Calculated properties

- (010) Tl5BiTe4 surface (space group #12), 9.0 Å slab: HSE06 calculated minimum vertical band gap 1.221 eV